{"formula": "LaPt2As2", "sg": "I4/mmm", "xc": "DFT (r2SCAN)", "computed bandgap [eV]": 0.0}
{"formula": "Zr6PTe2", "sg": "P-62m", "xc": "DFT (r2SCAN)", "intensity reflection coefficient at 450 nm [%]": 46, "intensity reflection coefficient at 550 nm [%]": 60, "intensity reflection coefficient at 633 nm [%]": 61, "intensity reflection coefficient at 650 nm [%]": 60}
{"formula": "CrVO4", "sg": "Pmn21", "xc": "r2SCAN+U", "depth of the other spin channel's band edge below the valence band maximum [eV]": 1.03, "spin splitting between the conduction band edges [eV]": 0.22}
{"formula": "MgW2O6", "sg": "Pmn21", "xc": "r2SCAN+U", "volume [A^3/atom]": 12}